Computed values

Compound  Space group  System  Theory  Remark  Result
bare Cu(111)  -  reaction [CH3O3S]* + HfCp(NMe2)3 → NMe2* + [CH3O3S]Hf(C5H5)(NMe2)2 (HfCp(NMe2)3 = (cyclopentadienyl)tris(dimethylamido)hafnium) at a full inhibitor layer of methanesulfonic acid (bound by MeSO3H → CH3SO3* + ½ H2; 5.4 per nm²), 1.48 nm² cell, gas at 10 Pa  transition-state theory on rev-vdW-DF2//r2SCAN+rVV10  not checked against measurements; a surface atom is drawn up, over an unknown barrier; an inhibitor lifts off the surface, over an unknown barrier; from a constrained structure, not a true saddle; the reference layer relaxed to a lower form; with estimated vibrations  log10(net TOF / s⁻¹) at 150 °C, without competing reactions -16.6; log10(net TOF / s⁻¹) at 250 °C, without competing reactions -14.0; log10(net TOF / s⁻¹) at 350 °C, without competing reactions -12.1
cubic Mo₃Al  Pm3̄n  chemical (antisite) disorder, long-range order parameter S = 0.89, with 1 fully ordered and 0 fully disordered  r2SCAN on PBEsol geometries  -  DOS at E_F 0.46 states/(eV atom); energy per atom relative to the perfect crystal 0.054 eV/atom
decomposition of surface-bound Ti(C₂H₅)Cl₃ to surface-bound TiCl₃ and C₂H₅ on aluminum-terminated Al₃Ti(110)  -  -  harmonic transition-state theory on RPBE//rev-vdW-DF2  -  log₁₀ of the forward rate constant k_f (s⁻¹) at 200 °C 8.6; log₁₀ of the forward rate constant k_f (s⁻¹) at 300 °C 9.5; log₁₀ of the forward rate constant k_f (s⁻¹) at 400 °C 10.2; log10 k_b (s⁻¹ per site, unit coverages) at 300 °C 8.1
polar orthorhombic (Pca21) ZrO2 with Y on 6.25% of the cation sites and compensating vacancies on 1.56% of the O sites  -  (111) film at +1% biaxial strain, one quasi-random Zr30Y2O63 cell, single domain, axis 1 the long one and 3 along the polarization as counted from fluorite  r2SCAN  not checked against measurements  stiffness tensor element c44 76 GPa; stiffness tensor element c55 61 GPa; stiffness tensor element c66 97 GPa
a Se vacancy with added 2 F near the interface of amorphous HfO2 on monolayer WSe2  -  1.6 Å into the monolayer WSe2 from interface 1  HISS  one site in one model; not checked against measurements  total detachment energy of 2 F to free atoms at unchanged charge state 0 9.17 eV; total detachment energy of 2 F to free atoms at unchanged charge state -1 9.29 eV; total detachment energy of 2 F to free atoms at unchanged charge state -2 9.31 eV; binding energy (positive if bound) relative to 2 free F atoms (Fermi level at the VBM of monolayer WSe2) 9.17 eV; binding energy (positive if bound) relative to 2 free F atoms (Fermi level at mid-gap of monolayer WSe2) 9.17 eV; binding energy (positive if bound) relative to 2 free F atoms (Fermi level at the CBM of monolayer WSe2) 9.31 eV
cubic Ag  Fm3̄m  freestanding 0.71-nm-thick (111)-oriented thin film, thickness 3 ML, temperature 300 K, current direction [12̄1]  PBEsol + non-self-consistent spin-orbit coupling on rescaled r2SCAN geometries  not checked against measurements  ballistic Landauer conductance per unit width at μ − E_F = -0.2 eV 8.08 G₀/nm; ballistic Landauer conductance per unit width at μ − E_F = -0.1 eV 8.22 G₀/nm; ballistic Landauer conductance per unit width at μ − E_F = +0.1 eV 8.60 G₀/nm; ballistic Landauer conductance per unit width at μ − E_F = +0.2 eV 8.51 G₀/nm
Si–O bond scission in Si(OH)₃-OSi(OH)F₂, a molecular model of SiO₂, via acidic hydrolysis with H₃O⁺ in water  -  with 3 extra explicit water molecules and 1 M etchant, via an associative route  ωB97M-V/C-PCM//B3LYP-D4  this method missed its lab check; probably too high, as the hydronium must stay beside the bond  Gibbs free energy of association of the separated reactants into the reactant complex at 25 °C 30.3 kJ/mol; ΔG of the first intermediate (adduct) vs. separated reactants at 25 °C 72.2 kJ/mol; relative Gibbs energy of the adduct INT2 (25 °C, separated reactants as zero) 86.8 kJ/mol; G(product complex) − G(separated reactants) at 25 °C 52.6 kJ/mol
amorphous HfO2 with 6.7 OH per nm²  -  reaction O-H* + SiMe3(NHSiMe3) → O-SiMe3* + SiMe3(NH2) (SiMe3(NHSiMe3) = hexamethyldisilazane), 1.19 nm² cell  r2SCAN+rVV10  one patch of a glass that a learned potential made  atoms-in-molecules (AIM) charge of the reacting O atom at the transition state -1.37 e; atoms-in-molecules (AIM) charge of the reacting H atom at the transition state 0.45 e; atoms-in-molecules (AIM) charge of the reacting Si atom at the transition state 2.96 e; atoms-in-molecules (AIM) charge of the reacting N atom at the transition state -1.71 e
amorphous In-Ga-Zn-O (In:Ga:Zn = 2:1:2)  -  O atom (bonded to 1 In and 2 Ga; to 2 In and 2 Ga without the defect; 1.99 Å from the defect) at an O vacancy holding one H (charge +1; as H on metal; the missing O was bonded to 1 In and 2 Ga; nearest metals Ga at 2.1 Å, Ga at 2.4 Å, In at 2.7 Å, Zn at 3.2 Å and Zn at 3.2 Å)  r2SCAN  such values missed their lab check; a learned potential made the glass  ¹⁷O C_Q 3.91 MHz; asymmetry parameter of the nuclear quadrupole interaction 0.68
bare AlN(10-10)  -  surface N atom (bonded to H and 3 Al; level with the adsorbate-free surface's top heavy atom) beside reacted HCl (split into Cl (on Al) and H (on N)), coverage 1.08 per nm²  r2SCAN+rVV10  other products may be lower  length of the N–H bond 1.02 angstrom; shortest N–Al bond 1.88 angstrom; largest bond length d(N–Al) 1.91 angstrom
methylated a-SiO₂ slab modeling SiOCH, bearing 2.8 Si-CH₃ groups and 1.4 OH groups per nm²  -  reaction C3H9Si* + H2 → C3H10Si + H* at a full inhibitor layer of hexamethyldisilazane (bound by SiMe3(NHSiMe3) + H* → SiC3H9* + SiC3H11N; 0.7 per nm²), in-plane cell area 1.45 nm²  ωB97M-V//r2SCAN+rVV10  r2SCAN+rVV10 missed its lab check on layers' densities and losses; one patch of a glass that a learned potential made; the slab may have a lower form  activation barrier from the adsorbed state 2.76 eV; apparent activation energy relative to the separated reactants 2.67 eV; reaction energy to the adsorbed products, relative to the separated reactants 0.88 eV; ΔE, separated reactants → separated products 1.38 eV; energy of desorption of the volatile product 0.50 eV
CsCl-type NiAl  -  Ru_Al  PBEsol  not checked against measurements  V_rel 1.3 Å^3; rate of change of formation energy with (001) in-plane biaxial tensile strain -10 meV/%; strain derivative of the defect formation energy under uniaxial tension along [100] -3 meV/%
amorphous InGaZnO₄ (a-InGaZnO₄)  -  Zn atom (neighbours O at 1.91, 2.03, 2.03 and 2.10 Å; H at 1.78 Å; nearest metal Zn at 2.93 Å; 1.78 Å from the defect) at interstitial H (charge 0; as H on metal; nearest metals Zn at 1.8 Å, Zn at 2.7 Å, Ga at 3.0 Å, Ga at 3.3 Å and Ga at 3.3 Å)  r2SCAN  a learned potential made the glass; the isotropic part lacks core polarization; this form is never the stable one in HSE06  ⁶⁷Zn isotropic hf coupling -36.1 MHz; ⁶⁷Zn hyperfine tensor eigenvalue closest to zero -15.5 MHz; principal ⁶⁷Zn HFCC (middle in magnitude) -42.5 MHz; zinc-67 principal hyperfine parameter A of largest magnitude -50.4 MHz
isolated Fe adatom on H-passivated Si(111) with one H per top-layer Si atom  -  -  transition-state theory on PBEsol  the same calculation in r2SCAN+rVV10 missed its lab check on barriers; the adatom is metastable, as it's lower once it enters or rearranges the surface; it lies within the top layers, so is no ordinary adatom; the prefactor is assumed, and may be tenfold off  per-path rate constant for hopping in the lowest-barrier direction at 25 °C 0.00052 s⁻¹; per-path rate constant for hopping in the lowest-barrier direction at 100 °C 1.1 s⁻¹; per-path rate constant for hopping in the lowest-barrier direction at 250 °C 7500 s⁻¹; per-path rate constant for hopping in the lowest-barrier direction at 400 °C 1.1e+06 s⁻¹
vacancy-compensated Zn-doped Hf₀.₅Zr₀.₅O₂ (monoclinic, P21/c) with 6.25% Zn on cation sites and 3.12% vacancies on O sites  -  unstressed, disorder represented by a single Hf₁₅Zr₁₅Zn₂O₆₂ quasirandom cell  HSE06 on r2SCAN+rVV10 geometries  not checked against measurements  theoretical energy band gap (counting any defect levels) 5.08 eV
H₂* → 2 H* on CO-precovered Rh(111) (9.9 CO/nm²)  -  slab cell with a surface area of 1.01 nm²  harmonic transition-state theory on r2SCAN+rVV10//rev-vdW-DF2  the same calculation in rev-vdW-DF2 missed its lab check on clean surfaces' barriers; the slab's lower magnetic state isn't used  log₁₀ of the forward rate constant k_f (s⁻¹) at 200 °C 13.0; log₁₀ of the forward rate constant k_f (s⁻¹) at 300 °C 13.0; log₁₀ of the forward rate constant k_f (s⁻¹) at 400 °C 13.0; log10 k_b (s⁻¹ per site, unit coverages) at 300 °C 8.3; log10 of the reactive sticking probability at 300 °C, assuming no blocking by the layer -0.1
β-Si₃N₄(0001) with 6.0 NH₂/nm² and 6.0 NH/nm²  -  band of the wag of NH2 bonded to Hf and Si (the 3rd highest in wavenumber of 3 such; one mode per cell) at the reacting site before the step N-HfCl3* + NH3 → N-HfCl2(NH2)* + HCl (earlier: HfCl4 binds at N-H and loses Cl as HCl), 1.5 nm² per periodic cell  PBEsol  not checked against measurements; less sure, as it couples to atoms that were held  surface-normal component of the infrared intensity per cell 16 km/mol
bare Co(0001) vs. amorphous Si₃N₄ (4.3 nm⁻² NH₂, 4.3 nm⁻² NH)  -  initial uptake of MoF6 with no inhibitor, precursor supplied at 10 Pa  transition-state theory on optB88-vdW//r2SCAN+rVV10 (no better than guessing on published processes)  r2SCAN+rVV10 missed its lab check on sticking probabilities; first steps on ideal surfaces, not a film's selectivity; one patch of a glass that a learned potential made; the limits are for a further step that takes 1 s or no time; the slab has a lower form; this approach missed its lab check on selectivity; uptake on Co(0001) may be too high  lower limit of the common logarithm of the Co(0001)-to-Si₃N₄ uptake-rate ratio at 250 °C -1.8; lower limit of the common logarithm of the Co(0001)-to-Si₃N₄ uptake-rate ratio at 400 °C -3.8; lower limit of the common logarithm of the Co(0001)-to-Si₃N₄ uptake-rate ratio at 550 °C -6.1; upper limit of log10(R_Co(0001)/R_Si₃N₄) for uptake at 250 °C 0.5; upper limit of log10(R_Co(0001)/R_Si₃N₄) for uptake at 400 °C 1.8; upper limit of log10(R_Co(0001)/R_Si₃N₄) for uptake at 550 °C 2.4
the gas-phase dissociative ionization e⁻ + MoO(OH)2 → MoO(OH) + OH⁺ + 2 e⁻  -  -  B2GP-PLYP-D3(BJ)//ωB97X-D3(BJ)  not checked against measurements; a ground state's spin is unsure  thermodynamic threshold energy at 0 K 17.32 eV
non-polar orthorhombic HfO₂ (space group Pbcn) doped with 6.25 cat.% Ce  -  ε_xx = ε_yy = -3% referred to the polar phase's (001) plane, this phase's own lowest-energy orientation, one SQS realization, Hf₃₀Ce₂O₆₄  LDA  not checked against measurements  shortest cell edge in the pseudocubic setting 4.856 angstrom; intermediate-length cell edge in the pseudocubic setting 5.044 angstrom; longest edge of the pseudocubic cell 5.715 angstrom
Na interstitial in a-ZrSiO₄  -  Fermi level in the centre of the gap  PBEsol on r2SCAN geometries  not checked against measurements; a learned potential made the glass  stable charge state q 1 e
C₆H₆ adsorbed on the Ru (101̄1) facet  -  -  rev-vdW-DF2  this method missed its lab check  adsorption energy E_ads (negative = bound) -2.67 eV; formation energy w.r.t. CH₄(g) + H₂(g) 3.69 eV
transition state for diffusion of C into the stepped Ir(211) surface  -  1.4 C/nm², most stable surface site ↔ most stable subsurface site within the top 2.15 Å  rev-vdW-DF2  -  C vib. freq. (fixed host, lower of 2 modes ⊥ to path) 455 cm^-1; higher frequency of the two C modes orthogonal to the reaction coordinate in a rigid host 921 cm^-1
reaction intermediate for cleavage of the Al–O bond in AlF₂(H₂O)-OAl(OH)₂(H₂O) (Al₂O₃ cluster model) by HCl in aqueous solution  -  3 further explicit waters, etchant at 1 mol/L, its parts already together, a path on which the metal first binds the new group; at this point: with the bond whole and a new group other than water on the metal  B3LYP-D4/C-PCM  -  Al(central)–O(leaving) bond length 1.928 angstrom; new Al–Cl bond length 2.392 angstrom; new bond–leaving group bond angle 85 deg